Compound; Case; Functional; Remark; Result
gaseous BPhCl2; -; PBE0-D3(BJ); -; "dipole moment 2.47 D; HOMO energy -7.73 eV; computed HOMO-LUMO gap 5.60 eV; zero-point energy 257.7 kJ/mol; standard entropy at 298 K 369 J/(mol K); harmonic wavenumber of the strongest infrared band 1271 cm-1"
gaseous PdCl2; -; PBE0-D3(BJ); spin-orbit coupling is treated only roughly; "dipole moment 0.00 D; HOMO energy -8.18 eV; computed HOMO-LUMO gap 2.39 eV; zero-point energy 5.6 kJ/mol; standard entropy at 298 K 290 J/(mol K); harmonic wavenumber of the strongest infrared band 420 cm-1"
an isolated pair of neutral K and Ti atoms; lowest electronic state found, positive if the Ti end is positive; scalar-relativistic r2SCAN; -; "dipole moment (0.2 Å apart) -1.92 D; dipole moment (0.25 Å apart) -1.35 D; dipole moment (0.3 Å apart) -1.69 D; dipole moment (0.35 Å apart) -1.67 D; dipole moment (0.4 Å apart) 1.26 D; dipole moment (0.45 Å apart) 2.44 D"
gaseous ZnMe(iBu); -; PBE0-D3(BJ); -; "dipole moment 0.41 D; HOMO energy -6.80 eV; computed HOMO-LUMO gap 6.51 eV; zero-point energy 409.5 kJ/mol; standard entropy at 298 K 401 J/(mol K); harmonic wavenumber of the strongest infrared band 3092 cm-1"
gaseous BF(NH2)2; name: diaminofluoroborane; ωB97M-V without VV10//ωB97X-D3(BJ); -; dipole moment 2.30 D
an isolated pair of neutral F and Cd atoms; lowest electronic state found, positive if the Cd end is positive; scalar-relativistic r2SCAN; -; "dipole moment (0.2 Å apart) -1.64 D; dipole moment (0.25 Å apart) -1.09 D; dipole moment (0.3 Å apart) -1.38 D; dipole moment (0.35 Å apart) -2.87 D; dipole moment (0.4 Å apart) -3.14 D; dipole moment (0.45 Å apart) -1.52 D"
free pair of neutral silicon and thallium atoms; lowest state identified, negative values mean the thallium end is negative; scalar-relativistic r2SCAN; -; "dipole moment (1.2 Å apart) 0.43 D; dipole moment (1.3 Å apart) 0.61 D; dipole moment (1.4 Å apart) 0.78 D; dipole moment (1.5 Å apart) 0.95 D; dipole moment (1.6 Å apart) 1.11 D; dipole moment (1.8 Å apart) 1.40 D"
gaseous AlH(NMe2)2; -; PBE0-D3(BJ); -; "dipole moment 0.84 D; HOMO energy -5.97 eV; computed HOMO-LUMO gap 5.71 eV; zero-point energy 450.6 kJ/mol; standard entropy at 298 K 410 J/(mol K); harmonic wavenumber of the strongest infrared band 2973 cm-1"
gaseous Ni(C5H5)2; from the crystal with space group P21/c, 2 formula units per primitive cell, an ordered model of a disordered crystal; rev-vdW-DF2; -; "dipole moment 0.00 D; lowest harmonic wavenumber 14 cm-1; mean Ni-C bond length 2.174 Å"
gaseous InMe3(NHMe2); -; PBE0-D3(BJ); -; "dipole moment 3.96 D; HOMO energy -6.45 eV; computed HOMO-LUMO gap 5.97 eV; zero-point energy 526.9 kJ/mol; standard entropy at 298 K 489 J/(mol K); harmonic wavenumber of the strongest infrared band 3023 cm-1"
free pair of neutral rubidium and indium atoms; lowest state identified, negative values mean the indium end is negative; scalar-relativistic r2SCAN; -; "dipole moment (2.2 Å apart) -7.57 D; dipole moment (2.4 Å apart) -7.70 D; dipole moment (2.6 Å apart) -7.99 D; dipole moment (2.8 Å apart) -8.42 D; dipole moment (3 Å apart) -5.72 D"
gaseous Fe2(CO)6(S2); from the crystal with space group P-1, 2 formula units per primitive cell; rev-vdW-DF2; -; "dipole moment 2.14 D; lowest harmonic wavenumber 23 cm-1; mean Fe-C bond length 1.769 Å; mean Fe-S bond length 2.238 Å; mean bridged Fe-Fe distance 2.549 Å"
gaseous Mn(tfac)2; tfac: trifluoroacetylacetonato; PBE0-D3(BJ); -; "dipole moment 4.17 D; HOMO energy -6.88 eV; computed HOMO-LUMO gap 4.40 eV; zero-point energy 471.5 kJ/mol; standard entropy at 298 K 673 J/(mol K); harmonic wavenumber of the strongest infrared band 1673 cm-1"
gaseous NiH(SiH3)(CO)3; -; ωB97X-D3(BJ); a species has a lower, rearranged form; dipole moment 0.35 D
gaseous Sn(iBu)4; -; PBE0-D3(BJ); -; "dipole moment 0.16 D; HOMO energy -7.00 eV; computed HOMO-LUMO gap 6.70 eV; zero-point energy 1275.5 kJ/mol; standard entropy at 298 K 703 J/(mol K); harmonic wavenumber of the strongest infrared band 3114 cm-1"
free pair of neutral iodine and thallium atoms; lowest state identified, negative values mean the thallium end is negative; scalar-relativistic r2SCAN; -; "dipole moment (1.5 Å apart) -2.19 D; dipole moment (1.6 Å apart) -2.04 D; dipole moment (1.8 Å apart) -1.58 D; dipole moment (2 Å apart) -0.81 D; dipole moment (2.2 Å apart) 0.25 D; dipole moment (2.4 Å apart) 1.49 D"
gaseous CI2; -; PBE0-D3(BJ); -; "dipole moment 1.16 D; HOMO energy -6.89 eV; computed HOMO-LUMO gap 3.42 eV; zero-point energy 7.5 kJ/mol; standard entropy at 298 K 304 J/(mol K); harmonic wavenumber of the strongest infrared band 642 cm-1"
free pair of neutral iodine and tungsten atoms; lowest state identified, negative values mean the tungsten end is negative; scalar-relativistic r2SCAN; -; "dipole moment (1.5 Å apart) -0.06 D; dipole moment (1.6 Å apart) 0.23 D; dipole moment (1.8 Å apart) 0.86 D; dipole moment (2 Å apart) 1.22 D; dipole moment (2.2 Å apart) 1.67 D; dipole moment (2.4 Å apart) 2.26 D"
gaseous Si(NH2)(NMe2)3; -; PBE0-D3(BJ); -; "dipole moment 0.59 D; HOMO energy -5.91 eV; computed HOMO-LUMO gap 5.64 eV; zero-point energy 722.9 kJ/mol; standard entropy at 298 K 527 J/(mol K); harmonic wavenumber of the strongest infrared band 2970 cm-1"
gaseous Co(C8H8)(C5H5) (C8H8 has SMILES C1=CC=CC=CC=C1); from the crystal with space group P21/c, 4 formula units per primitive cell; rev-vdW-DF2; -; "dipole moment 0.85 D; mean Co-C bond length 2.048 Å"
gaseous Ti(C11H19O4)2(NMe2)2 (C11H19O4 has SMILES CC(C)(C)OC(=O)C=C([O-])OC(C)(C)C); from the crystal with space group P-1, 4 formula units per primitive cell; rev-vdW-DF2; -; "dipole moment 0.58 D; mean Ti-O bond length 2.056 Å; mean Ti-N bond length 1.937 Å"
free pair of neutral hydrogen and chromium atoms; lowest state identified, negative values mean the chromium end is negative; scalar-relativistic r2SCAN; -; "dipole moment (0.6 Å apart) 0.93 D; dipole moment (0.7 Å apart) 1.08 D; dipole moment (0.8 Å apart) 1.21 D; dipole moment (0.9 Å apart) 1.34 D; dipole moment (1 Å apart) 1.46 D; dipole moment (1.1 Å apart) 1.62 D"
gaseous cyclo[C(C(CH2)(CH3))CHCHC(CH3)CHCH]; -; PBE0-D3(BJ); -; "dipole moment 0.60 D; HOMO energy -6.35 eV; computed HOMO-LUMO gap 5.51 eV; zero-point energy 497.0 kJ/mol; standard entropy at 298 K 411 J/(mol K)"
gaseous Rh(MeCp)(CO)2; -; PBE0-D3(BJ); -; "dipole moment 3.10 D; HOMO energy -5.96 eV; computed HOMO-LUMO gap 4.92 eV; zero-point energy 338.6 kJ/mol; standard entropy at 298 K 437 J/(mol K); harmonic wavenumber of the strongest infrared band 2140 cm-1"
free pair of neutral manganese and strontium atoms; lowest state identified, negative values mean the strontium end is negative; scalar-relativistic r2SCAN; -; "dipole moment (2 Å apart) 4.63 D; dipole moment (2.2 Å apart) 4.65 D; dipole moment (2.4 Å apart) 5.19 D; dipole moment (2.6 Å apart) 0.95 D; dipole moment (2.8 Å apart) 1.13 D; dipole moment (3 Å apart) 1.35 D"
free pair of neutral germanium and antimony atoms; lowest state identified, negative values mean the antimony end is negative; scalar-relativistic r2SCAN; -; dipole moment (2.2 Å apart) -0.26 D
free pair of neutral copper and rhenium atoms; lowest state identified, negative values mean the rhenium end is negative; scalar-relativistic r2SCAN; -; "dipole moment (0.8 Å apart) 2.68 D; dipole moment (0.9 Å apart) 2.64 D; dipole moment (1 Å apart) 2.46 D; dipole moment (1.1 Å apart) 2.22 D; dipole moment (1.2 Å apart) 1.26 D; dipole moment (1.3 Å apart) 1.16 D"
gaseous NbCl5(NHMe2); -; PBE0-D3(BJ); -; "dipole moment 4.52 D; HOMO energy -8.46 eV; computed HOMO-LUMO gap 4.64 eV; zero-point energy 271.7 kJ/mol; standard entropy at 298 K 493 J/(mol K); harmonic wavenumber of the strongest infrared band 383 cm-1"
free pair of neutral hydrogen and iron atoms; lowest state identified, negative values mean the iron end is negative; scalar-relativistic r2SCAN; -; "dipole moment (0.6 Å apart) 1.21 D; dipole moment (0.7 Å apart) 1.31 D; dipole moment (0.8 Å apart) 1.39 D; dipole moment (0.9 Å apart) 1.48 D; dipole moment (1 Å apart) 1.60 D; dipole moment (1.1 Å apart) 1.73 D"
free pair of neutral lithium and cobalt atoms; lowest state identified, negative values mean the cobalt end is negative; scalar-relativistic r2SCAN; -; "dipole moment (0.3 Å apart) 2.04 D; dipole moment (0.35 Å apart) 2.21 D; dipole moment (0.4 Å apart) 2.35 D; dipole moment (0.45 Å apart) 2.46 D; dipole moment (0.5 Å apart) 2.53 D; dipole moment (0.6 Å apart) 2.49 D"
gaseous Ta(SiH2Br)Br4; -; ωB97X-D3(BJ); -; dipole moment 1.78 D
an isolated pair of neutral Na and Cr atoms; lowest electronic state found, positive if the Cr end is positive; scalar-relativistic r2SCAN; -; "dipole moment (0.15 Å apart) -0.86 D; dipole moment (0.2 Å apart) -0.44 D; dipole moment (0.25 Å apart) -0.10 D; dipole moment (0.3 Å apart) -0.03 D; dipole moment (0.35 Å apart) 3.57 D; dipole moment (0.4 Å apart) 3.22 D"